crystal, case, functional, remark, result
low-density a-InGaZnO₄ model with ρ = 5.24 g·cm⁻³, "Zn atom (bonded to 4 O; 2.38 Å from the defect) at an O vacancy holding two H (charge +2; as one H on metal and a hydroxyl; the missing O was bonded to 2 Ga and 1 Zn; nearest metals Ga at 1.8 Å, Zn at 2.0 Å, Ga at 2.7 Å, Zn at 3.1 Å and Zn at 3.6 Å)", HSE06 on r²SCAN geometries, such values missed their lab check; a learned potential made the glass, ⁶⁷Zn quadrupole coupling constant (C_Q) -31.0 MHz
a-SiO₂ with a low mass density, "one CO2 molecule, guest at the saddle point, in the migration bottleneck of one glass model, centred 3.01 Å from the nearest atom before gas insertion, tightest contact C to O 3.00 Å", r²SCAN+rVV10, "the glass is a bond-switching model; what the saddle joins is unconfirmed; a lower path may be missing; the top is approximate, as no saddle converged", "highest harmonic frequency of the guest (host atoms fixed) 2410 cm-1; 2nd highest guest harmonic frequency in the frozen-host approximation 1350 cm-1; 3rd highest harmonic frequency of the guest (host atoms fixed) 650 cm-1; ω_harm of the guest (4th highest mode, fixed host) 640 cm-1; ω_harm of the guest (5th highest mode, fixed host) 80 cm-1; ω_harm of the guest (6th highest mode, fixed host) 70 cm-1"